Calculated properties

Calculations on gaseous NbF2Cl (name: chlorodifluoroniobium) with ωB97X-D3(BJ) yield a Nb Hirshfeld charge of 0.78 e, a q_Hirshfeld per F atom of -0.26 e, a Cl Hirshfeld charge of -0.25 e, a Hirshfeld atomic spin population of niobium of 1.85, an integrated spin density on each F atom (Hirshfeld partitioning) of 0.02 and a Hirshfeld atomic spin population of chlorine of 0.11.

With ωB97X-D3(BJ), we obtain for gaseous Nb(OH)4 (name: tetrahydroxoniobium) a Nb Hirshfeld charge of 0.88 e, a sum of the O and H Hirshfeld charges in each hydroxo ligand of -0.22 e, a Hirshfeld atomic spin population of niobium of 0.83 and a ρ_spin per OH ligand (Hirshfeld) of 0.04.

With ωB97X-D3(BJ), we obtain for gaseous NbF (name: niobium monofluoride) a Nb Hirshfeld charge of 0.30 e, a F Hirshfeld charge of -0.30 e, a Hirshfeld atomic spin population of niobium of 3.94 and a Hirshfeld atomic spin population of fluorine of 0.06.

Calculations on gaseous Nb(OMe)3⁺ (doublet, cation of: trimethoxoniobium) with ωB97X-D3(BJ) yield a Nb Hirshfeld charge of 1.05 e, a charge on each OCH3 ligand (Hirshfeld) of -0.02 e, a Hirshfeld atomic spin population of niobium of 0.98 and a Hirshfeld spin population of each OMe group of 0.01.